DFT results

According to r2SCAN with semicore states, an O atom (bonded to 3 In and 1 Zn at 2.01 to 2.36 Å) in amorphous In-Ga-Zn oxide (In:Ga:Zn = 5:1:6) (defect-free, quenched sample 7) (remark: such values missed their lab check; a learned potential made the glass) has a C_Q (e²qQ/h) of ¹⁷O of -1.62 MHz.

At the HSE06 on r2SCAN geometries level, an O atom (bonded to 2 In and 1 Zn; 3.12 Å from the defect) at two interstitial H from a split H2 (charge 0; as one H on metal and a hydroxyl; the metals nearest to either H are Zn at 1.7 Å, In at 2.1 Å, In at 2.6 Å, In at 2.8 Å and In at 2.9 Å) in amorphous ternary oxide containing indium and zinc in a mole ratio of 2 to 1 (remark: such values missed their lab check; a learned potential made the glass) shows a C_Q (e²qQ/h) of ¹⁷O of 5.49 MHz.

According to r2SCAN meta-GGA, an O atom (bonded to 2 In and 1 Ga; 3.06 Å from the defect) at an O vacancy with one H 3.5 Å away (charge -1; as H on metal; the missing O was bonded to 3 In and 1 Ga; the metals nearest to the vacant site are In at 1.6 Å, In at 1.8 Å, In at 2.2 Å, Zn at 3.5 Å and Ga at 3.6 Å) in amorphous form of InGaZnO4 (remark: such values missed their lab check; a learned potential made the glass; metals trap two of the electrons, and in HSE06 such forms are almost never as stable as charge +1) has a C_Q (e²qQ/h) of ¹⁷O of 4.49 MHz and an asymmetry parameter of the nuclear quadrupole interaction of 0.42.

At the r2SCAN meta-GGA level, an O atom (bonded to 2 In and 2 Ga; 2.84 Å from the defect) at an O vacancy holding two H (charge 0; as two H on metals; the missing O was bonded to 2 In and 1 Zn; nearest metals Zn at 2.0 Å, In at 2.1 Å, Zn at 2.9 Å, In at 3.1 Å and Zn at 3.4 Å) in amorphous In-Ga-Zn oxide (In:Ga:Zn = 2:1:2) (remark: such values missed their lab check; a learned potential made the glass; includes a lasting rearrangement of the glass) shows a C_Q (e²qQ/h) of ¹⁷O of 2.11 MHz and an asymmetry parameter of the nuclear quadrupole interaction of 0.80.

At the r2SCAN meta-GGA level, an O atom (bonded to 2 In and 1 Ga; 3.29 Å from the defect) at an O vacancy (charge 0; the missing O was bonded to 1 In and 2 Ga; nearest metals Ga at 1.6 Å, In at 1.7 Å, Ga at 2.8 Å, Ga at 3.2 Å and Ga at 3.6 Å) in amorphous phase of In-Ga-Zn-O with 2:3:1 cation stoichiometry (remark: such values missed their lab check; a learned potential made the glass; includes a lasting rearrangement of the glass) shows a C_Q (e²qQ/h) of ¹⁷O of 4.69 MHz and an asymmetry parameter of the nuclear quadrupole interaction of 0.29.

According to HSE06 on r2SCAN geometries, an O atom (bonded to 2 In and 2 Ga; 2.48 Å from the defect) at an O vacancy holding one H (charge -1; as H on metal; the missing O was bonded to 1 In and 2 Ga; nearest metals Ga at 1.5 Å, In at 1.6 Å, Ga at 2.3 Å, Ga at 3.3 Å and In at 3.4 Å) in amorphous ternary oxide containing indium and gallium in a mole ratio of 1 to 2 (remark: such values missed their lab check; a learned potential made the glass; metals trap two of the electrons, and in HSE06 such forms are almost never as stable as charge +1) has a C_Q (e²qQ/h) of ¹⁷O of -1.73 MHz.

At the LAK on r2SCAN geometries level, an O atom (bonded to 2 Ga and 1 Zn; 2.70 Å from the defect) at interstitial H (charge -1; as H on metal; nearest metals Zn at 1.7 Å, Ga at 1.7 Å, Ga at 2.8 Å, Ga at 3.0 Å and Ga at 3.4 Å) in amorphous ternary oxide containing gallium and zinc in a mole ratio of 2 to 1 (remark: such values missed their lab check; a learned potential made the glass; usually not the lowest form at this charge) shows a C_Q (e²qQ/h) of ¹⁷O of 4.86 MHz.

At the r2SCAN meta-GGA level, an O atom (bonded to 2 In and 2 Ga; 2.89 Å from the defect) at an O vacancy (charge +2; the missing O was bonded to 3 In and 1 Ga; nearest metals In at 2.3 Å, Ga at 2.4 Å, In at 2.5 Å, In at 3.2 Å and Ga at 3.5 Å) in amorphous ternary oxide containing indium and gallium in a mole ratio of 2 to 1 (remark: such values missed their lab check; a learned potential made the glass) shows a C_Q (e²qQ/h) of ¹⁷O of -5.81 MHz and an asymmetry parameter of the nuclear quadrupole interaction of 0.56.

According to HSE06 on r2SCAN geometries, an O atom (bonded to 2 Ga and 1 Zn; 3.28 Å from the defect) at an O vacancy holding one H (charge +1; as H on metal; the missing O was bonded to 1 Ga and 3 Zn; nearest metals Ga at 1.8 Å, Zn at 2.1 Å, Zn at 2.6 Å, Zn at 2.8 Å and Ga at 3.2 Å) in amorphous ternary oxide containing gallium and zinc in a mole ratio of 1 to 5 (remark: such values missed their lab check; a learned potential made the glass; the sign means little, as η is near 1) has a C_Q (e²qQ/h) of ¹⁷O of -5.03 MHz.

According to HSE06 on r2SCAN geometries, an O atom (bonded to 2 In and 1 Ga; 2.84 Å from the defect) at an O vacancy holding two H (charge +2; as one H on metal and a hydroxyl; the missing O was bonded to 2 Ga and 1 Zn; nearest metals Ga at 1.8 Å, Zn at 1.9 Å, Ga at 2.8 Å, Ga at 3.2 Å and In at 3.5 Å) in amorphous phase of In-Ga-Zn-O with 10:1:1 cation stoichiometry (remark: such values missed their lab check; a learned potential made the glass) has a C_Q (e²qQ/h) of ¹⁷O of 5.12 MHz.

At the r2SCAN meta-GGA level, an O atom (bonded to 3 Ga; 2.97 Å from the defect) at an O vacancy (charge 0; the missing O was bonded to 2 Ga and 1 Zn; nearest metals Ga at 1.5 Å, Ga at 1.7 Å, Ga at 3.5 Å, Ga at 3.6 Å and Zn at 3.6 Å) in amorphous ternary oxide containing gallium and zinc in a mole ratio of 1 to 1 (remark: such values missed their lab check; a learned potential made the glass; includes a lasting rearrangement of the glass) shows a C_Q (e²qQ/h) of ¹⁷O of 5.51 MHz and an asymmetry parameter of the nuclear quadrupole interaction of 0.24.

At the LAK on r2SCAN geometries level, an O atom (bonded to 1 In and 3 Zn; to 1 In and 2 Zn without the defect; 2.78 Å from the defect) at interstitial H (charge -1; as a hydroxyl; nearest metals Ga at 2.5 Å, Zn at 2.6 Å, Zn at 2.6 Å, Zn at 2.9 Å and Ga at 2.9 Å) in amorphous phase of In-Ga-Zn-O with 1:1:4 cation stoichiometry (remark: such values missed their lab check; a learned potential made the glass; it may ionize in a larger cell; metals trap two of the electrons, and in HSE06 such forms are almost never as stable as charge +1) shows a C_Q (e²qQ/h) of ¹⁷O of -1.79 MHz.

According to HSE06 on r2SCAN geometries, an O atom (bonded to 1 In and 2 Ga; 3.20 Å from the defect) at interstitial H (charge +1; as a hydroxyl; nearest metals Ga at 2.4 Å, Ga at 2.5 Å, Ga at 2.9 Å, In at 3.0 Å and Ga at 3.1 Å) in amorphous In-Ga oxide (In:Ga = 1:5) (remark: such values missed their lab check; a learned potential made the glass; includes a lasting rearrangement of the glass) has a C_Q (e²qQ/h) of ¹⁷O of 4.12 MHz.

According to HSE06 on r2SCAN geometries, an O atom (bonded to 4 Zn; 3.79 Å from the defect) at an O vacancy (charge 0; the missing O was bonded to 1 Ga and 3 Zn; nearest metals Zn at 1.7 Å, Zn at 1.8 Å, Zn at 1.9 Å, Ga at 3.0 Å and Zn at 3.2 Å) in amorphous Ga-Zn oxide (Ga:Zn = 1:2) (remark: such values missed their lab check; a learned potential made the glass; includes a lasting rearrangement of the glass) has a C_Q (e²qQ/h) of ¹⁷O of 2.60 MHz.

At the LAK on r2SCAN geometries level, an O atom (bonded to 3 In and 1 Zn at 1.99 to 2.35 Å) in amorphous phase of In-Ga-Zn-O with 5:1:3 cation stoichiometry (pristine structure from quench run 6) (remark: such values missed their lab check; a learned potential made the glass) shows a C_Q (e²qQ/h) of ¹⁷O of 2.80 MHz.

At the r2SCAN with semicore states level, an O atom (bonded to 2 In and 2 Zn at 1.93 to 2.55 Å) in amorphous ternary oxide containing indium and zinc in a mole ratio of 1 to 3 (pristine structure from quench run 7) (remark: such values missed their lab check; a learned potential made the glass) shows a C_Q (e²qQ/h) of ¹⁷O of -2.43 MHz.

At the r2SCAN with semicore states level, an O atom (bonded to 2 In and 2 Zn at 2.00 to 2.21 Å) in amorphous ternary oxide containing indium and zinc in a mole ratio of 1 to 5 (pristine structure from quench run 5) (remark: such values missed their lab check; a learned potential made the glass) shows a C_Q (e²qQ/h) of ¹⁷O of 2.26 MHz.

According to r2SCAN meta-GGA, an O atom (bonded to 4 In; 3.14 Å from the defect) at interstitial H (charge -1; as a hydroxyl; nearest metals In at 2.6 Å, Zn at 2.8 Å, In at 2.8 Å, In at 2.9 Å and In at 3.0 Å) in amorphous In-Ga-Zn oxide (In:Ga:Zn = 3:1:1) (remark: such values missed their lab check; a learned potential made the glass; it may ionize in a larger cell; metals trap two of the electrons, and in HSE06 such forms are almost never as stable as charge +1; includes a lasting rearrangement of the glass) has a C_Q (e²qQ/h) of ¹⁷O of 2.32 MHz and an asymmetry parameter of the nuclear quadrupole interaction of 0.37.

At the LAK on r2SCAN geometries level, an O atom (bonded to 3 In and 1 Zn at 2.01 to 2.28 Å) in amorphous In-Zn oxide (In:Zn = 1:1) (defect-free, quenched sample 7) (remark: such values missed their lab check; a learned potential made the glass; the sign means little, as η is near 1) shows a C_Q (e²qQ/h) of ¹⁷O of 2.21 MHz.

According to LAK on r2SCAN geometries, an O atom (bonded to 3 Ga; 3.87 Å from the defect) at an O vacancy holding two H (charge +2; as one H on metal and a hydroxyl; the missing O was bonded to 1 Ga and 3 Zn; nearest metals Ga at 1.6 Å, Zn at 2.1 Å, Zn at 2.1 Å, Zn at 2.6 Å and In at 3.4 Å) in amorphous phase of In-Ga-Zn-O with 1:3:6 cation stoichiometry (remark: such values missed their lab check; a learned potential made the glass) has a C_Q (e²qQ/h) of ¹⁷O of 3.99 MHz.

At the LAK on r2SCAN geometries level, an O atom (bonded to 2 In and 2 Ga; 3.78 Å from the defect) at interstitial H (charge +1; as a hydroxyl; nearest metals Ga at 2.5 Å, In at 2.6 Å, In at 2.8 Å, In at 3.1 Å and In at 3.3 Å) in amorphous phase of In-Ga-Zn-O with 3:2:1 cation stoichiometry (remark: such values missed their lab check; a learned potential made the glass) shows a C_Q (e²qQ/h) of ¹⁷O of -3.62 MHz.

According to r2SCAN with semicore states, an O atom (bonded to 3 In and 2 Zn at 2.11 to 2.32 Å) in amorphous ternary oxide containing indium and zinc in a mole ratio of 1 to 2 (pristine structure from quench run 5) (remark: such values missed their lab check; a learned potential made the glass) has a C_Q (e²qQ/h) of ¹⁷O of -2.16 MHz.

According to HSE06 on r2SCAN geometries, an O atom (bonded to 2 Ga and 1 Zn; 2.93 Å from the defect) at interstitial H (charge +1; as a hydroxyl; nearest metals Ga at 2.4 Å, In at 2.6 Å, Ga at 2.7 Å, Zn at 2.9 Å and Ga at 3.2 Å) in amorphous phase of In-Ga-Zn-O with 1:3:2 cation stoichiometry (remark: such values missed their lab check; a learned potential made the glass) has a C_Q (e²qQ/h) of ¹⁷O of -4.65 MHz.

At the r2SCAN meta-GGA level, an O atom (bonded to 2 Ga and 1 Zn; 3.31 Å from the defect) at an O vacancy holding two H (charge +2; as one H on metal and a hydroxyl; the missing O was bonded to 2 Ga and 1 Zn; nearest metals Ga at 1.9 Å, Ga at 2.2 Å, Zn at 2.6 Å, Ga at 3.0 Å and Ga at 3.6 Å) in amorphous phase of In-Ga-Zn-O with 1:4:1 cation stoichiometry (remark: such values missed their lab check; a learned potential made the glass) shows a C_Q (e²qQ/h) of ¹⁷O of 3.38 MHz and an asymmetry parameter of the nuclear quadrupole interaction of 0.40.

According to r2SCAN meta-GGA, an O atom (neighbours Ga at 1.88 Å (which has 5 O), Ga at 1.93 Å (4 O), Ga at 1.94 Å (4 O); 2.35 Å from the defect) at interstitial H (charge -1; as H on metal; nearest metals Ga at 1.7 Å, Ga at 1.9 Å, Ga at 2.7 Å, Ga at 3.3 Å and Ga at 3.4 Å) in amorphous Ga-Zn oxide (Ga:Zn = 5:1) (remark: such values missed their lab check; a learned potential made the glass; usually not the lowest form at this charge) has a C_Q (e²qQ/h) of ¹⁷O of 4.68 MHz and an asymmetry parameter of the nuclear quadrupole interaction of 0.28.

At the HSE06 on r2SCAN geometries level, an O atom (bonded to 2 In and 1 Ga; 3.32 Å from the defect) at an O vacancy with one H 2.3 Å away (charge -1; as H on metal; the missing O was bonded to 1 In, 2 Ga and 1 Zn; the metals nearest to the vacant site are Ga at 1.6 Å, In at 1.7 Å, Ga at 2.5 Å, Zn at 2.6 Å and In at 3.7 Å) in amorphous phase of In-Ga-Zn-O with 1:2:1 cation stoichiometry (remark: such values missed their lab check; a learned potential made the glass; metals trap two of the electrons, and in HSE06 such forms are almost never as stable as charge +1) shows a C_Q (e²qQ/h) of ¹⁷O of 4.43 MHz.

At the LAK on r2SCAN geometries level, an O atom (bonded to 2 In and 1 Ga; 2.86 Å from the defect) at an O vacancy holding two H (charge 0; as two H on metals; the missing O was bonded to 3 In and 1 Zn; nearest metals In at 2.0 Å, In at 2.1 Å, Zn at 2.5 Å, In at 2.6 Å and Zn at 3.2 Å) in amorphous phase of In-Ga-Zn-O with 2:1:3 cation stoichiometry (remark: such values missed their lab check; a learned potential made the glass) shows a C_Q (e²qQ/h) of ¹⁷O of 4.09 MHz.

At the HSE06 on r2SCAN geometries level, an O atom (neighbours Ga at 1.85 Å (which has 4 O), Ga at 1.91 Å (5 O), Ga at 1.96 Å (5 O); 2.31 Å from the defect) at an O vacancy (charge +2; the missing O was bonded to 4 Ga; nearest metals Ga at 2.1 Å, Ga at 2.2 Å, Ga at 2.3 Å, Ga at 2.5 Å and Ga at 3.4 Å) in amorphous Ga2O3 (remark: such values missed their lab check; a learned potential made the glass) shows a C_Q (e²qQ/h) of ¹⁷O of 6.50 MHz and an asymmetry parameter of the nuclear quadrupole interaction of 0.72.

At the r2SCAN with semicore states level, an O atom (bonded to 3 In and 1 Zn at 2.07 to 2.20 Å) in amorphous In-Zn oxide (In:Zn = 5:1) (defect-free, quenched sample 3) (remark: such values missed their lab check; a learned potential made the glass) shows a C_Q (e²qQ/h) of ¹⁷O of 2.59 MHz.

According to LAK on r2SCAN geometries, an O atom (bonded to 2 In and 2 Zn; 3.57 Å from the defect) at an O vacancy (charge +2; the missing O was bonded to 3 In and 1 Ga; nearest metals In at 2.2 Å, In at 2.3 Å, Ga at 2.4 Å, In at 2.5 Å and In at 3.3 Å) in amorphous In-Ga-Zn oxide (In:Ga:Zn = 2:1:1) (remark: such values missed their lab check; a learned potential made the glass) has a C_Q (e²qQ/h) of ¹⁷O of 1.96 MHz.

According to HSE06 on r2SCAN geometries, an O atom (bonded to 4 In; 2.93 Å from the defect) at an O vacancy with one H 3.8 Å away (charge -1; as H on metal; the missing O was bonded to 3 In; the metals nearest to the vacant site are In at 1.8 Å, In at 1.9 Å, In at 2.2 Å, In at 3.5 Å and In at 3.5 Å) in amorphous In2O3 (remark: such values missed their lab check; a learned potential made the glass; it may ionize in a larger cell; metals trap two of the electrons, and in HSE06 such forms are almost never as stable as charge +1) has a C_Q (e²qQ/h) of ¹⁷O of -1.06 MHz.